Calculated properties

When rhombohedral AlN₅Sb₄ in R3m is calculated with r²SCAN (remark: doubtful: two programs disagree under PBEsol), the formation energy is 0.3 eV per atom.

When ZrTaRh2 in P4/mmm is calculated with HSE, the calculated band gap is 0.0 eV.

We ran r2SCAN+D3(BJ) on trigonal Hg₅MgSe₄Te₂ in P31m and found that its formation energy is -0.4 eV per atom.

When tetragonal intermetallic IrIn₆ in P4/mmm is calculated with GGA-PBEsol, the formation energy is 0.0 eV per atom.